Relaxed structures from a DFT study of these cases:
- N on Si's site with added H near the interface of SiO2 on Si(001) (model 3)
- N on Si's site near the interface of SiO2 on Si(001) (model 3)

They can include metastable forms and reference structures, such as a clean host or a free molecule. Learned potentials proposed many of the starting structures, and made any amorphous part.

A periodic cell (H7NO69Si132, charge +2), relaxed in r2SCAN:
209
Lattice="10.8886 0 0 0 10.8886 0 0.5359 0.1607 30.0152" pbc="T T T"
O 8.359 2.68 0.246
O 2.844 8.166 0.158
Si 4.428 4.096 0.614
Si 1.687 7.076 0.591
Si 3.96 9.292 0.618
Si 1.315 1.241 0.696
Si 7.481 7.338 0.745
Si 9.161 9.07 0.717
Si 7.277 1.545 0.75
Si 9.482 3.745 0.814
Si 2.852 5.388 1.848
Si 5.612 8.175 1.929
Si 5.708 2.752 2.046
Si 8.36 5.486 1.958
Si 0.116 8.184 1.959
Si 2.858 10.891 1.973
Si 8.328 10.814 2.082
Si 0.092 2.585 2.165
Si 4.259 6.732 3.249
Si 4.268 1.357 3.31
Si 1.53 4.054 3.309
Si 1.49 9.529 3.338
Si 7.03 4.123 3.391
Si 9.751 6.756 3.361
Si 6.878 9.528 3.391
Si 9.671 1.228 3.493
Si 2.89 8.114 4.636
Si 2.898 2.705 4.682
Si 0.201 5.396 4.723
Si 5.599 5.435 4.71
Si 8.316 8.131 4.68
Si 5.571 10.897 4.747
Si 8.342 2.689 4.761
Si 0.178 10.808 4.811
Si 4.219 9.487 6.044
Si 1.551 1.333 6.071
Si 6.963 1.333 6.102
Si 9.743 4.027 6.09
Si 4.253 4.059 6.06
Si 1.555 6.769 6.057
Si 6.973 6.781 6.067
Si 9.669 9.45 6.099
Si 5.611 2.705 7.431
Si 2.9 5.412 7.441
Si 8.348 5.392 7.405
Si 0.166 8.099 7.431
Si 5.6 8.15 7.417
Si 2.879 10.843 7.43
Si 0.213 2.674 7.47
Si 8.322 10.831 7.462
Si 4.258 1.327 8.757
Si 9.713 1.303 8.796
Si 1.593 4.023 8.835
Si 6.993 4.047 8.78
Si 9.717 6.715 8.778
Si 4.242 6.804 8.79
Si 1.511 9.479 8.783
Si 6.961 9.453 8.827
Si 8.363 2.691 10.148
Si 0.193 5.372 10.15
Si 5.64 5.447 10.103
Si 5.574 10.863 10.124
Si 2.994 2.668 10.208
Si 8.328 8.02 10.151
Si 2.862 8.146 10.177
Si 11.056 10.82 10.163
Si 1.56 1.315 11.487
Si 6.981 1.285 11.466
Si 4.387 4.109 11.548
Si 9.715 4.051 11.53
Si 1.537 6.716 11.524
Si 9.675 9.397 11.457
Si 4.221 9.548 11.514
Si 6.974 6.672 11.586
Si 11.103 2.662 12.823
Si 6.104 2.999 12.809
Si 10.93 7.973 12.843
Si 5.606 8.174 12.79
Si 8.273 10.733 12.759
Si 2.956 5.396 12.902
Si 2.829 10.859 12.932
Si 8.228 5.168 13.013
H 4.987 2.318 13.847
N 7.336 3.768 13.817
Si 9.644 1.231 13.971
Si 1.413 9.358 14.14
Si 1.552 4.046 14.216
Si 4.275 6.89 14.173
Si 6.878 9.495 14.224
Si 9.545 6.693 14.344
Si 3.984 1.262 14.618
Si 8.233 2.73 15.063
Si 10.896 10.724 15.384
Si 11.059 5.382 15.562
Si 2.816 8.116 15.567
Si 8.225 8.197 15.652
Si 5.552 10.829 15.681
Si 2.925 3.036 15.876
Si 5.507 6.083 15.946
O 1.024 0.903 16.108
Si 9.866 3.64 16.533
Si 7.186 1.297 16.708
Si 1.68 6.565 16.93
Si 3.951 9.62 16.934
Si 9.336 9.835 16.872
Si 4.086 4.687 17.053
O 8.341 0.227 17.199
Si 0.599 2.043 17.197
O 2.071 2.748 17.289
Si 6.891 7.277 17.368
H 3.02 10.613 17.541
O 2.809 5.58 17.594
H 9.281 4.051 17.819
O 6.739 2.202 17.976
O 0.924 7.39 18.099
O 4.915 4.09 18.305
O 9.797 9.11 18.27
O 10.961 1.28 18.509
Si 5.342 8.658 18.502
Si 6.277 3.449 18.9
O 9.494 6.502 18.921
Si 10.496 7.789 18.941
O 7.476 4.543 18.978
Si 7.935 6.091 19.208
O 5.912 9.947 19.335
O 4.771 7.577 19.59
Si 10.834 1.3 20.128
O 5.899 2.942 20.361
O 10.97 8.194 20.422
O 9.265 1.271 20.566
O 0.685 2.646 20.585
O 0.631 10.826 20.69
O 7.726 6.403 20.787
O 4.547 0.772 20.922
Si 5.602 10.446 20.864
O 3.28 3.049 20.951
Si 4.554 7.675 21.211
Si 4.69 2.35 21.265
O 1.564 4.998 21.382
Si 10.884 9.5 21.383
Si 1.787 3.38 21.511
O 3.018 7.287 21.503
O 6.989 10.975 21.465
O 4.947 9.188 21.648
O 9.306 9.773 21.648
Si 8.558 0.319 21.69
O 5.495 6.645 22.008
Si 7.006 6.124 22.228
Si 2.292 6.094 22.326
O 7.009 4.552 22.635
O 5.173 2.595 22.787
O 0.769 9.213 22.758
O 1.536 2.803 22.994
O 8.758 1 23.127
O 3.427 5.26 23.121
O 1.294 6.729 23.414
O 7.685 6.977 23.416
Si 6.2 3.533 23.622
H 1.988 3.187 23.753
Si 0.648 8.113 23.939
O 9.998 7.819 24.247
O 7.169 2.572 24.485
Si 8.058 1.22 24.56
O 5.349 4.437 24.66
Si 3.895 5.13 24.652
Si 8.593 7.241 24.732
O 7.154 10.8 24.93
O 2.759 4.159 25.296
O 3.979 6.58 25.345
O 1.368 8.659 25.259
O 8.785 5.833 25.526
O 9.261 1.431 25.616
O 7.95 8.364 25.711
O 5.425 8.813 25.721
Si 6.865 9.546 25.928
H 2.843 10.629 25.855
O 0.745 2.664 26.154
Si 4.511 7.662 26.427
Si 2.148 9.468 26.42
Si 2.024 3.546 26.596
Si 10.149 2.24 26.684
O 9.377 3.631 27.027
Si 8.978 5.205 27.006
O 3.232 8.425 27.067
O 3.098 2.608 27.357
O 5.275 4.141 27.416
O 6.921 10.166 27.431
O 1.612 4.787 27.539
O 5.363 6.826 27.539
O 1.092 9.986 27.538
O 5.368 1.435 27.737
O 7.585 5.374 27.801
O 10.166 6.045 27.756
O 10.365 1.217 27.936
Si 4.559 2.806 28.008
Si 6.005 5.44 28.08
Si 6.151 0.224 28.483
Si 0.591 5.516 28.547
Si 11.028 10.766 28.576
O 9.922 9.723 29.167
O 1.411 6.701 29.287
H 7.726 7.256 29.331
O 5.104 10.188 29.311
O 7.221 0.918 29.475
O 4.426 3.09 29.606
O 10.968 4.418 29.616
H 2.375 2.323 29.704
O 5.776 5.344 29.697
O 0.959 0.284 29.915

A periodic cell (H7NO69Si132, charge -1, net moment 1 μB), relaxed in r2SCAN:
209
Lattice="10.8886 0 0 0 10.8886 0 0.5359 0.1607 30.0152" pbc="T T T"
O 2.839 8.157 0.16
O 8.349 2.669 0.254
Si 1.685 7.07 0.634
Si 3.954 9.281 0.65
Si 1.318 1.25 0.741
Si 4.43 4.094 0.657
Si 7.271 1.538 0.797
Si 7.486 7.34 0.794
Si 9.164 9.071 0.765
Si 9.464 3.734 0.852
Si 2.847 5.381 1.872
Si 8.359 5.476 1.991
Si 0.116 8.175 1.989
Si 5.604 8.173 1.956
Si 2.854 10.879 1.996
Si 5.706 2.747 2.076
Si 8.319 10.809 2.113
Si 0.07 2.573 2.194
Si 4.261 1.349 3.344
Si 1.522 4.04 3.336
Si 4.253 6.726 3.286
Si 7.022 4.119 3.433
Si 9.749 6.746 3.397
Si 1.485 9.522 3.376
Si 6.869 9.522 3.427
Si 9.659 1.218 3.537
Si 2.89 2.696 4.701
Si 0.197 5.382 4.745
Si 5.587 5.427 4.737
Si 2.883 8.107 4.656
Si 8.308 8.119 4.694
Si 8.331 2.681 4.782
Si 0.172 10.799 4.834
Si 5.562 10.887 4.774
Si 1.543 1.328 6.097
Si 6.955 1.326 6.13
Si 4.239 4.049 6.091
Si 9.733 4.014 6.115
Si 1.55 6.759 6.081
Si 6.964 6.775 6.094
Si 9.659 9.435 6.119
Si 4.209 9.474 6.075
Si 5.599 2.694 7.445
Si 8.338 5.38 7.415
Si 0.155 8.085 7.437
Si 5.588 8.134 7.436
Si 2.872 10.837 7.44
Si 0.2 2.664 7.479
Si 2.888 5.404 7.46
Si 8.315 10.813 7.464
Si 4.245 1.322 8.778
Si 9.701 1.287 8.804
Si 6.981 4.038 8.794
Si 9.699 6.707 8.793
Si 4.237 6.781 8.822
Si 1.504 9.468 8.788
Si 6.945 9.45 8.838
Si 1.564 4.023 8.85
Si 8.337 2.659 10.133
Si 5.621 5.405 10.13
Si 8.304 8.012 10.145
Si 5.566 10.856 10.13
Si 2.974 2.681 10.199
Si 11.054 5.37 10.165
Si 2.854 8.142 10.173
Si 11.052 10.809 10.158
Si 9.662 9.385 11.442
Si 1.58 1.294 11.474
Si 6.948 1.303 11.475
Si 9.7 3.995 11.52
Si 1.536 6.713 11.526
Si 4.217 9.534 11.521
Si 4.373 4.064 11.585
Si 6.951 6.662 11.59
Si 8.25 10.723 12.723
Si 0.242 2.653 12.799
Si 10.936 7.99 12.822
Si 5.576 8.143 12.814
Si 2.982 5.432 12.901
Si 2.905 10.917 12.931
Si 5.825 2.754 12.956
Si 8.236 5.16 12.958
Si 9.641 1.227 13.915
N 7.24 3.738 13.904
Si 1.412 9.415 14.095
Si 1.575 4.057 14.18
Si 6.876 9.494 14.21
Si 9.545 6.689 14.318
Si 4.286 6.885 14.279
Si 4.266 1.498 14.372
H 6.695 4.38 14.597
Si 8.288 2.658 15.103
Si 10.875 10.734 15.343
Si 11.082 5.393 15.528
Si 2.783 8.186 15.51
Si 8.213 8.186 15.644
Si 5.543 10.879 15.617
Si 3.037 3.068 15.77
Si 5.763 5.833 15.756
O 1.029 0.875 16.08
Si 9.933 3.636 16.521
Si 7.199 1.25 16.715
Si 9.341 9.818 16.837
Si 4.169 4.756 16.932
Si 1.72 6.599 16.872
Si 3.958 9.66 16.878
Si 0.698 2.055 17.14
O 2.194 2.7 17.193
O 8.347 0.191 17.256
Si 6.838 7.245 17.308
O 2.881 5.634 17.502
H 3.059 10.647 17.541
H 9.349 4 17.826
O 6.741 2.184 17.972
O 0.961 7.336 18.111
O 4.902 4.102 18.249
O 9.857 9.1 18.233
Si 5.349 8.645 18.418
O 11.068 1.339 18.5
Si 6.265 3.472 18.829
O 7.483 4.545 18.944
O 9.504 6.495 18.914
Si 10.52 7.766 18.9
Si 7.922 6.111 19.133
O 5.92 9.937 19.288
O 4.749 7.608 19.564
Si 10.864 1.313 20.095
O 5.889 2.993 20.318
O 10.981 8.183 20.398
O 9.287 1.272 20.524
O 0.674 2.648 20.647
O 7.723 6.401 20.743
O 0.639 10.828 20.671
Si 5.608 10.456 20.791
O 4.561 0.793 20.867
O 3.276 3.054 20.96
Si 4.705 2.368 21.214
Si 4.565 7.706 21.171
Si 10.882 9.494 21.335
O 1.576 5.011 21.4
O 6.992 10.996 21.409
Si 1.794 3.391 21.53
O 3.035 7.31 21.515
Si 8.562 0.322 21.631
O 4.953 9.22 21.62
O 9.302 9.771 21.6
O 5.507 6.687 21.996
Si 7.017 6.145 22.18
Si 2.31 6.115 22.326
O 7.003 4.577 22.623
O 5.192 2.595 22.745
O 0.745 9.221 22.733
O 1.561 2.836 23.03
O 8.754 0.98 23.088
O 3.436 5.277 23.134
O 1.306 6.748 23.415
O 7.717 6.979 23.384
Si 6.205 3.536 23.588
H 2.021 3.237 23.775
Si 0.653 8.135 23.924
O 10.013 7.829 24.274
O 7.185 2.575 24.442
Si 8.071 1.221 24.524
O 5.348 4.409 24.652
Si 3.909 5.131 24.661
Si 8.594 7.245 24.718
O 7.163 10.812 24.934
O 1.394 8.703 25.224
O 2.761 4.182 25.318
O 4.016 6.58 25.352
O 8.78 5.843 25.525
O 9.286 1.447 25.566
O 7.939 8.371 25.689
O 5.422 8.829 25.749
Si 6.868 9.561 25.94
H 2.861 10.639 25.912
O 0.756 2.67 26.168
Si 4.52 7.662 26.448
Si 2.146 9.47 26.433
Si 2.034 3.553 26.621
Si 10.151 2.237 26.672
O 9.369 3.627 27
Si 8.982 5.207 27.006
O 3.219 8.407 27.064
O 3.115 2.61 27.36
O 5.287 4.14 27.425
O 6.93 10.18 27.439
O 1.062 9.966 27.528
O 1.616 4.781 27.572
O 5.368 6.824 27.556
O 10.181 6.034 27.744
O 5.37 1.428 27.755
O 7.589 5.376 27.797
O 10.345 1.195 27.904
Si 4.571 2.806 28.033
Si 6.012 5.436 28.108
Si 6.152 0.217 28.518
Si 0.586 5.507 28.584
Si 11.022 10.764 28.589
O 9.928 9.732 29.202
O 1.402 6.691 29.316
O 5.104 10.165 29.318
H 7.737 7.256 29.376
O 7.216 0.914 29.502
O 4.438 3.097 29.618
O 10.932 4.404 29.621
O 5.785 5.334 29.714
H 2.394 2.359 29.781
O 0.994 0.32 29.875

A periodic cell (H7NO69Si132, charge -2), relaxed in r2SCAN:
209
Lattice="10.8886 0 0 0 10.8886 0 0.5359 0.1607 30.0152" pbc="T T T"
O 2.846 8.154 0.165
O 8.358 2.663 0.263
Si 4.441 4.094 0.686
Si 1.695 7.069 0.66
Si 3.959 9.274 0.675
Si 1.334 1.247 0.768
Si 7.28 1.538 0.822
Si 7.5 7.334 0.823
Si 9.171 9.065 0.79
Si 9.474 3.723 0.876
Si 2.853 5.375 1.889
Si 8.374 5.465 2.009
Si 0.121 8.171 2.008
Si 5.611 8.168 1.972
Si 2.863 10.869 2.019
Si 5.717 2.743 2.097
Si 8.323 10.8 2.129
Si 0.075 2.559 2.213
Si 4.261 6.719 3.301
Si 4.27 1.342 3.362
Si 1.531 4.027 3.35
Si 9.76 6.738 3.416
Si 1.493 9.512 3.396
Si 6.874 9.514 3.444
Si 7.037 4.111 3.454
Si 9.662 1.206 3.555
Si 2.897 2.686 4.71
Si 5.595 5.418 4.744
Si 2.891 8.095 4.666
Si 8.314 8.11 4.698
Si 8.338 2.669 4.794
Si 0.206 5.366 4.753
Si 0.176 10.788 4.844
Si 5.568 10.877 4.784
Si 1.548 1.317 6.105
Si 6.964 1.311 6.142
Si 4.248 4.039 6.097
Si 9.745 3.997 6.126
Si 1.559 6.743 6.088
Si 6.972 6.765 6.101
Si 9.664 9.421 6.126
Si 4.217 9.462 6.084
Si 5.606 2.683 7.445
Si 8.345 5.363 7.414
Si 0.16 8.07 7.434
Si 5.594 8.119 7.437
Si 2.876 10.823 7.44
Si 0.208 2.648 7.488
Si 2.898 5.388 7.46
Si 8.322 10.795 7.471
Si 4.254 1.305 8.774
Si 9.704 1.272 8.812
Si 6.989 4.023 8.796
Si 9.711 6.688 8.789
Si 4.241 6.768 8.823
Si 6.956 9.423 8.843
Si 1.506 9.454 8.786
Si 1.582 4.004 8.853
Si 8.34 2.644 10.135
Si 11.067 5.349 10.148
Si 5.622 5.39 10.117
Si 8.313 7.978 10.146
Si 5.577 10.837 10.112
Si 2.994 2.662 10.198
Si 2.854 8.13 10.167
Si 11.055 10.791 10.153
Si 9.662 9.367 11.436
Si 1.586 1.279 11.464
Si 6.924 1.295 11.467
Si 9.701 4.002 11.506
Si 1.53 6.702 11.517
Si 4.218 9.53 11.502
Si 4.404 4.038 11.583
Si 6.966 6.614 11.591
Si 8.255 10.722 12.697
Si 0.234 2.637 12.771
Si 10.925 7.968 12.812
Si 5.604 8.142 12.77
Si 2.983 5.401 12.865
Si 2.916 10.908 12.915
Si 5.899 2.798 12.97
Si 8.18 5.053 12.97
N 7.306 3.655 13.78
Si 9.649 1.207 13.911
Si 1.428 9.389 14.075
Si 1.564 4.049 14.154
Si 4.28 6.893 14.203
Si 6.871 9.501 14.186
Si 4.286 1.513 14.335
Si 9.513 6.645 14.281
Si 8.24 2.686 15
Si 10.886 10.706 15.317
H 6.638 5.038 15.444
Si 11.064 5.379 15.5
Si 2.794 8.159 15.501
Si 8.21 8.182 15.605
Si 5.542 10.889 15.595
Si 3.014 3.043 15.732
Si 5.611 6.001 15.914
O 1.013 0.843 16.103
Si 9.887 3.622 16.463
Si 7.208 1.278 16.658
Si 9.331 9.818 16.797
Si 1.688 6.582 16.852
Si 3.95 9.671 16.853
Si 4.087 4.704 16.976
Si 0.66 2.057 17.113
O 8.357 0.213 17.203
O 2.16 2.702 17.165
Si 6.865 7.348 17.362
O 2.822 5.607 17.536
H 3.031 10.645 17.507
H 9.322 4.006 17.774
O 6.763 2.197 17.946
O 0.939 7.354 18.08
O 9.821 9.107 18.217
O 4.87 4.049 18.259
Si 5.328 8.707 18.434
O 11.042 1.387 18.506
Si 6.262 3.457 18.82
O 7.441 4.574 18.936
O 9.496 6.498 18.913
Si 10.502 7.781 18.875
Si 7.913 6.127 19.143
O 5.895 9.988 19.316
O 4.744 7.649 19.576
Si 10.853 1.337 20.096
O 5.902 2.969 20.314
O 10.969 8.199 20.373
O 9.28 1.299 20.546
O 0.676 2.658 20.672
O 0.625 10.843 20.658
O 7.739 6.403 20.76
Si 5.598 10.479 20.827
O 4.539 0.804 20.921
O 3.285 3.083 20.955
Si 4.706 2.385 21.223
Si 4.57 7.722 21.184
Si 10.87 9.505 21.316
O 6.984 0.134 21.439
O 1.578 5.022 21.421
Si 1.804 3.403 21.541
O 3.043 7.319 21.531
Si 8.559 0.338 21.645
O 9.291 9.783 21.589
O 4.961 9.23 21.652
O 5.515 6.694 21.997
Si 7.026 6.156 22.194
Si 2.315 6.127 22.345
O 7.012 4.588 22.637
O 0.735 9.227 22.713
O 5.188 2.628 22.753
O 1.594 2.84 23.041
O 8.766 0.975 23.11
O 3.439 5.29 23.154
O 1.304 6.766 23.424
O 7.721 6.99 23.4
Si 6.209 3.551 23.601
H 2.043 3.249 23.788
Si 0.652 8.159 23.92
O 10.014 7.853 24.281
O 7.186 2.578 24.444
Si 8.074 1.224 24.542
O 5.356 4.424 24.666
Si 3.912 5.138 24.683
Si 8.601 7.259 24.734
O 7.162 10.817 24.949
O 1.405 8.742 25.206
O 2.767 4.184 25.333
O 4.016 6.589 25.367
O 8.801 5.858 25.537
O 9.286 1.457 25.582
O 7.941 8.382 25.703
O 5.424 8.833 25.767
H 2.873 10.656 25.934
Si 6.867 9.57 25.963
O 0.759 2.675 26.181
Si 2.145 9.488 26.44
Si 4.518 7.669 26.469
Si 2.036 3.558 26.641
Si 10.154 2.244 26.693
O 9.371 3.637 27.006
Si 8.988 5.218 27.022
O 3.209 8.414 27.066
O 3.117 2.617 27.377
O 5.285 4.145 27.436
O 1.049 9.976 27.52
O 6.93 10.19 27.456
O 1.611 4.791 27.578
O 5.361 6.828 27.574
O 5.369 1.43 27.768
O 7.583 5.387 27.788
O 10.184 6.039 27.765
O 10.345 1.2 27.919
Si 4.575 2.81 28.055
Si 6.011 5.439 28.128
Si 6.15 0.223 28.545
Si 0.588 5.509 28.611
Si 11.027 10.768 28.608
O 9.94 9.736 29.222
O 1.411 6.688 29.335
O 5.105 10.165 29.335
H 7.746 7.245 29.405
O 7.217 0.925 29.516
O 4.449 3.102 29.635
O 10.935 4.395 29.631
O 5.795 5.331 29.729
H 2.415 2.368 29.821
O 1.025 0.329 29.867

A periodic cell (H7NO69Si132, charge -2), relaxed in r2SCAN:
209
Lattice="10.8886 0 0 0 10.8886 0 0.5359 0.1607 30.0152" pbc="T T T"
O 2.842 8.175 0.147
O 8.354 2.687 0.236
Si 1.689 7.087 0.625
Si 3.956 9.299 0.64
Si 1.322 1.273 0.728
Si 4.436 4.107 0.651
Si 7.276 1.555 0.782
Si 9.469 3.753 0.835
Si 7.489 7.369 0.769
Si 9.171 9.092 0.755
Si 2.851 5.398 1.863
Si 5.61 8.194 1.944
Si 2.861 0.017 1.982
Si 8.368 5.507 1.957
Si 0.123 8.197 1.979
Si 5.716 2.766 2.066
Si 8.326 10.832 2.103
Si 0.073 2.596 2.183
Si 4.267 1.371 3.335
Si 1.525 4.062 3.331
Si 4.261 6.747 3.274
Si 7.041 4.152 3.402
Si 9.751 6.77 3.383
Si 1.493 9.548 3.362
Si 6.875 9.544 3.417
Si 9.664 1.244 3.529
Si 2.891 8.132 4.649
Si 2.896 2.716 4.702
Si 0.2 5.41 4.744
Si 5.606 5.444 4.723
Si 8.313 8.142 4.697
Si 8.341 2.723 4.769
Si 0.18 10.826 4.827
Si 5.568 10.91 4.771
Si 1.545 1.353 6.103
Si 6.954 1.382 6.104
Si 9.739 4.045 6.121
Si 4.258 4.073 6.075
Si 1.561 6.787 6.077
Si 6.972 6.79 6.092
Si 4.216 9.494 6.076
Si 9.664 9.471 6.116
Si 8.338 5.4 7.438
Si 0.159 8.111 7.442
Si 5.596 8.15 7.44
Si 8.321 10.892 7.44
Si 0.213 2.696 7.501
Si 5.601 2.724 7.46
Si 2.916 5.431 7.451
Si 2.878 10.863 7.453
Si 4.244 1.35 8.8
Si 9.687 1.345 8.832
Si 1.609 4.054 8.85
Si 6.975 4.062 8.831
Si 9.711 6.733 8.8
Si 4.263 6.782 8.843
Si 1.504 9.493 8.801
Si 6.953 9.527 8.78
Si 8.3 8.11 10.079
Si 5.57 10.868 10.141
Si 2.994 2.714 10.249
Si 8.324 2.702 10.209
Si 0.185 5.366 10.164
Si 5.645 5.429 10.209
Si 2.862 8.147 10.181
Si 11.044 10.848 10.17
Si 9.668 9.404 11.442
Si 1.541 1.34 11.504
Si 6.923 1.299 11.518
Si 1.548 6.715 11.529
Si 7.02 6.799 11.534
Si 4.199 9.553 11.537
Si 9.657 4.12 11.552
Si 4.433 4.033 11.683
Si 8.241 10.71 12.749
Si 11.051 2.696 12.812
Si 10.964 8.018 12.825
Si 5.575 8.164 12.816
Si 2.985 5.423 12.915
Si 8.22 5.377 12.924
Si 2.821 10.883 12.952
Si 5.719 2.556 13.125
Si 9.623 1.206 13.959
Si 1.397 9.397 14.121
Si 1.551 4.053 14.179
Si 9.591 6.745 14.252
Si 4.3 6.873 14.282
Si 6.862 9.486 14.253
Si 4.13 1.35 14.41
N 6.825 3.101 14.371
H 6.575 4.047 14.748
Si 8.169 2.426 15.255
Si 10.845 10.701 15.375
Si 11.029 5.366 15.513
Si 2.756 8.13 15.515
Si 8.225 8.145 15.629
Si 5.809 5.795 15.703
Si 5.511 10.828 15.691
Si 2.999 3.019 15.751
O 0.999 0.834 16.129
Si 9.845 3.6 16.488
Si 7.222 1.075 16.896
Si 4.206 4.694 16.863
Si 1.714 6.503 16.871
Si 3.934 9.566 16.911
Si 9.341 9.717 16.88
Si 0.644 2.061 17.126
O 2.136 2.716 17.18
Si 6.845 7.194 17.293
O 2.915 5.559 17.456
O 8.296 10.852 17.475
H 3.046 10.547 17.602
H 9.383 3.994 17.835
O 6.748 2.033 18.146
O 4.93 4 18.173
O 1.015 7.173 18.19
O 9.947 8.972 18.223
Si 5.362 8.581 18.43
O 11.033 1.373 18.515
Si 6.259 3.403 18.849
Si 10.56 7.646 18.925
O 7.477 4.478 18.959
O 9.513 6.402 18.962
Si 7.915 6.048 19.116
O 5.892 9.897 19.307
O 4.792 7.544 19.601
Si 10.825 1.288 20.096
O 5.822 3.045 20.363
O 10.985 8.111 20.429
O 9.248 1.231 20.525
O 0.601 10.787 20.641
O 0.617 2.604 20.72
O 7.676 6.368 20.726
Si 5.581 10.429 20.796
O 4.555 0.784 20.878
O 3.221 3.009 21.019
Si 4.671 2.357 21.241
Si 4.563 7.679 21.191
Si 10.863 9.451 21.316
O 1.537 4.982 21.431
O 6.965 10.951 21.441
O 3.029 7.273 21.514
Si 8.539 0.273 21.629
Si 1.742 3.36 21.577
O 4.907 9.207 21.635
O 9.282 9.723 21.594
O 5.503 6.693 22.066
Si 7.012 6.129 22.175
Si 2.294 6.092 22.329
O 6.998 4.563 22.632
O 0.73 9.216 22.725
O 5.168 2.576 22.776
O 8.755 0.938 23.086
O 1.511 2.841 23.092
O 3.425 5.255 23.135
O 1.307 6.744 23.427
O 7.758 6.961 23.361
Si 6.198 3.522 23.589
H 2.002 3.247 23.814
Si 0.659 8.138 23.919
O 10.028 7.835 24.311
O 7.19 2.563 24.437
Si 8.076 1.21 24.514
O 5.353 4.404 24.659
Si 3.914 5.126 24.655
Si 8.602 7.238 24.708
O 7.165 10.808 24.939
O 1.418 8.723 25.205
O 2.772 4.18 25.325
O 4.017 6.578 25.344
O 8.782 5.836 25.519
O 9.294 1.448 25.554
O 7.925 8.355 25.678
O 5.415 8.835 25.743
Si 6.867 9.555 25.934
H 2.888 10.647 25.919
O 0.761 2.678 26.174
Si 4.519 7.662 26.437
Si 2.159 9.479 26.424
Si 2.042 3.557 26.624
Si 10.153 2.241 26.663
O 9.368 3.627 26.994
Si 8.986 5.208 26.999
O 3.219 8.404 27.06
O 3.12 2.611 27.364
O 5.292 4.146 27.419
O 6.933 10.173 27.435
O 5.375 6.829 27.543
O 1.071 9.978 27.514
O 1.632 4.794 27.568
O 5.383 1.437 27.741
O 10.188 6.036 27.732
O 7.595 5.381 27.794
O 10.345 1.2 27.895
Si 4.581 2.811 28.028
Si 6.018 5.443 28.1
Si 6.16 0.224 28.507
Si 0.594 5.518 28.574
Si 11.033 10.775 28.577
O 9.94 9.742 29.188
O 1.402 6.706 29.306
H 7.734 7.3 29.348
O 5.104 10.181 29.305
O 7.227 0.922 29.487
O 4.451 3.103 29.612
O 10.945 4.405 29.602
O 5.786 5.348 29.704
H 2.391 2.385 29.766
O 1.007 0.338 29.857
